Calculated properties

## intermetallic Rh$_4$CuNi$_3$Al$_4$ [Amm2]
N12 results
remark: doubtful: it relaxed to a cell whose proportions differ from the given one's by over 8%
average volume per atom: 14.3 Å³ per atom

## lithium lanthanum rhodium silicide (LiLaRhSi$_2$) [F222]
HSE03 results
average volume per atom: 17.6 Å³ per atom

## Ba8Au2P2TeSeS2 [Pm]
PBEsol results
average volume per atom: 35.4 Å³ per atom

## intermetallic BaMg [Pmma]
BEEF-vdW results
average volume per atom: 41.3 Å³ per atom

## tantalum ruthenium silicide (TaRu$_3$Si$_2$) [P4/mmm]
r2SCAN+D3(BJ) results
average volume per atom: 13.3 Å³ per atom

## molybdenum lead oxide (MoPb$_3$O$_8$) [Immm]
r2SCAN results
average volume per atom: 14.2 Å³ per atom

## TiS2I2 [P-1]
r2SCAN+D3(BJ) results
average volume per atom: 28.4 Å³ per atom

## ZnAlSbTe [R3m]
PET-OMAD-S (machine-learned potential) results
average volume per atom: 28.6 Å³ per atom